DFT results

Task: estimate the hybrid DFT (HSE06) result for interstitial Ta in wurtzite InN in P63mc (remark: the guest may have taken a host atom's site).
Answer: distance from the Ta atom to its nearest neighbour, N (charge +5) 1.95 Å